{"formula": "GaMnBaF7", "sg": "C2/c", "xc": "r2SCAN+U", "theoretical Eg^dir [eV]": 4.19}
{"formula": "C6H8MnO4S2", "sg": "P21212", "xc": "r2SCAN+rVV10 and HSE06", "low-frequency dielectric constant": 4.4}
{"formula": "VNbSr2O6", "sg": "I4/m", "xc": "r2SCAN+U", "average on-site harmonic force constant for strontium [N/m]": 97, "average on-site harmonic force constant for niobium [N/m]": 480, "average on-site harmonic force constant for vanadium [N/m]": 319, "average on-site harmonic force constant for oxygen [N/m]": 189}
{"formula": "SrO2", "sg": "C2/c", "case": "n-type carriers", "xc": "r2SCAN+SOC", "thermopower at room temperature for a doping level of 1e+18 cm⁻³ [μV K⁻¹]": -581, "thermopower at room temperature for a doping level of 1e+19 cm⁻³ [μV K⁻¹]": -383, "thermopower at room temperature for a doping level of 1e+20 cm⁻³ [μV K⁻¹]": -190, "thermopower at room temperature for a doping level of 1e+21 cm⁻³ [μV K⁻¹]": -53}